{"formula": "tetragonal Pd4Mo", "sg": "I4/m", "xc": "vdW-DF3-opt2", "density of electronic states g(E) within roughly 0.2 eV on either side of the Fermi level [states/eV per atom]": 0.835}
{"formula": "hexagonal AlZnLa", "sg": "P6_3mc", "xc": "DFT-HSE06", "density of electronic states g(E) within roughly 0.2 eV on either side of the Fermi level [states/eV per atom]": 0.104}
{"formula": "cubic PtCo4W", "sg": "F-43m", "xc": "DFT-HSE06", "density of electronic states g(E) within roughly 0.2 eV on either side of the Fermi level [states/eV per atom]": 0.534, "DOS spin polarization near EF [%]": -59.68, "maximum atom-resolved spin moment [Bohr magnetons]": 2.029}
{"formula": "Nb6Cr2Sn", "sg": "Imm2", "case": "-3% biaxial strain in the (001) plane", "xc": "DFT-r2SCAN", "density of electronic states g(E) within roughly 0.2 eV on either side of the Fermi level [states/eV per atom]": 0.977, "strain energy per atom [meV atom⁻¹]": 26.05, "average in-plane stress (tensile positive) [GPa]": -8.045}
{"formula": "GdNiO2", "sg": "P4/mmm", "xc": "PBEsol+U", "density of electronic states g(E) within roughly 0.2 eV on either side of the Fermi level [states/eV per atom]": 0.313, "average electron speed at the Fermi level [10⁵ m/s]": 5.014, "DOS spin polarization near EF [%]": 1.69, "maximum atom-resolved spin moment [Bohr magnetons]": 6.874}
{"formula": "trigonal NbWTiC3", "sg": "P3m1", "xc": "WC", "density of electronic states g(E) within roughly 0.2 eV on either side of the Fermi level [states/eV per atom]": 0.378}
{"formula": "Tl2AsBi", "sg": "I-42d", "case": "+2.4% biaxial strain in the (110) plane", "xc": "DFT-r2SCAN", "density of electronic states g(E) within roughly 0.2 eV on either side of the Fermi level [states/eV per atom]": 0.149, "strain energy per atom [meV atom⁻¹]": 7.945, "average in-plane stress (tensile positive) [GPa]": 1.438}
{"formula": "MoW7", "sg": "P4/mmm", "xc": "BEEF-vdW", "density of electronic states g(E) within roughly 0.2 eV on either side of the Fermi level [states/eV per atom]": 0.505}
{"formula": "tetragonal strontium copper oxychloride (Sr2CuO2Cl2)", "sg": "I4/mmm", "case": "on the lattice of Ca2CuO2Cl2", "xc": "LAK", "density of electronic states g(E) within roughly 0.2 eV on either side of the Fermi level [states/eV per atom]": 0.110}
{"formula": "NiAg5In4", "sg": "C2/m", "case": "+2.4% biaxial strain in the (001) plane", "xc": "HSEsol", "density of electronic states g(E) within roughly 0.2 eV on either side of the Fermi level [states/eV per atom]": 0.359, "average in-plane stress (tensile positive) [GPa]": 2.209}
{"formula": "monoclinic Ru5Nb4Ta", "sg": "P2/m", "xc": "vdW-DF-cx", "density of electronic states g(E) within roughly 0.2 eV on either side of the Fermi level [states/eV per atom]": 0.685}
{"formula": "cubic SnCr3", "sg": "Pm-3n", "xc": "DFT (LDA)", "density of electronic states g(E) within roughly 0.2 eV on either side of the Fermi level [states/eV per atom]": 0.899, "Voigt–Reuss–Hill shear modulus [GPa]": 91.91, "Young's modulus (Voigt–Reuss–Hill average) [GPa]": 243.6, "single-crystal elastic constant C11 [GPa]": 354.1, "single-crystal elastic constant C12 [GPa]": 171.4, "single-crystal elastic constant C44 [GPa]": 92.31}
{"formula": "monoclinic RuZr4Si4", "sg": "C2/m", "xc": "vdW-DF2", "density of electronic states g(E) within roughly 0.2 eV on either side of the Fermi level [states/eV per atom]": 0.503}
{"formula": "orthorhombic AlCu2Co2Ir", "sg": "Imm2", "case": "at 3 GPa", "xc": "DFT-HSE06", "density of electronic states g(E) within roughly 0.2 eV on either side of the Fermi level [states/eV per atom]": 0.268, "DOS spin polarization near EF [%]": -8.83, "maximum atom-resolved spin moment [Bohr magnetons]": 2.197}
{"formula": "Y2Ni3", "sg": "Cmce", "xc": "DFT-HSE06", "density of electronic states g(E) within roughly 0.2 eV on either side of the Fermi level [states/eV per atom]": 0.448, "Voigt–Reuss–Hill shear modulus [GPa]": 26.79, "Young's modulus (Voigt–Reuss–Hill average) [GPa]": 73.85, "Hill-averaged Poisson ratio": 0.379, "polycrystalline P-wave velocity [km s⁻¹]": 4.496, "transverse sound velocity vt of the polycrystalline aggregate [km s⁻¹]": 1.988}
{"formula": "orthorhombic Ru3WZr2Si3", "sg": "Amm2", "xc": "DFT-PBEsol", "density of electronic states g(E) within roughly 0.2 eV on either side of the Fermi level [states/eV per atom]": 0.565}